DFT results

Crystal; Case; Functional; Remark; Electric quadrupole coupling constant C_Q of the O-17 nucleus [MHz]
amorphous InGaZnO4; "O atom (bonded to 1 In, 2 Ga and 1 Zn; 2.58 Å from the defect) at an O vacancy holding one H (charge +1; as H on metal; the missing O was bonded to 2 In and 1 Ga; nearest metals Ga at 1.8 Å, In at 2.2 Å, In at 3.0 Å, Ga at 3.7 Å and Ga at 3.7 Å)"; HSE06 on r2SCAN geometries; "such values missed their lab check; a learned potential made the glass; the sign means little, as η is near 1"; -3.94